| Compound | Space group | System | Functional | WF [eV] |
|---|---|---|---|---|
| Al2Au2Sr (001) | P4/nmm, tetragonal | top layer half a layer of Sr, then Al | r2SCAN meta-GGA | 2.37 |
| AlBaMgZn2 (112) | I-4m2, tetragonal | top layer Zn, then BaMgAl | r2SCAN meta-GGA | 3.09 |
| La3TiSb5 | P63/mcm | (10-11) surface, ending in La over Sb | r²SCAN+rVV10 | 3.68 |
| Cu3MgFe2O8 | R-3m | (10-11) surface, ending in half a plane of O over Fe | r2SCAN meta-GGA | 5.72 |
| La6PtSn2 (10-10) | P-62m, hexagonal | top layer La, then Sn and La | r2SCAN meta-GGA | 2.72 |
| CuPt-ordered In2SbAs | R3m | (0001) surface, ending in Sb over In | r²SCAN+rVV10 | 5.76 |
| CoFeGaTi (100) | F-43m, cubic | top layer FeCo, then TiGa | r2SCAN meta-GGA | 4.01 |
| B2La3N3Ni2 (101) | I4/mmm, tetragonal | top layer half a layer of N, then La and Ni | r2SCAN meta-GGA | 2.64 |